pristine Ru(0001) compared to a-SiO2 with a surface OH density of 4.1 per nm², initial uptake of dicarbonyl(cyclopentadienyl)(ethyl)ruthenium with no inhibitor, precursor supplied at 10 Pa by transition-state theory on r2SCAN+rVV10 (no better than guessing on published processes) (remark: this method missed its lab check on sticking probabilities; first steps on ideal surfaces, not a film's selectivity; one patch of a glass that a learned potential made; the slab has a lower form; this approach missed its lab check on selectivity; uptake on Ru(0001) may be too high; uptake on SiO2 is rough) -> log10 of the uptake rate on Ru(0001) over that on SiO2 (150 °C) 6.3, log10 of the uptake rate on Ru(0001) over that on SiO2 (250 °C) 6.1, log10 of the uptake rate on Ru(0001) over that on SiO2 (350 °C) 5.9